Calculated properties

Within PBEsol, a neutral native Ba interstitial (Ba_i) in BaRuSbO6 (P312, trigonal) (27-site supercell, all Δμ = 0 relative to the elemental phases) (remark: doubtful) is found to have a ΔEf of -3.39 eV.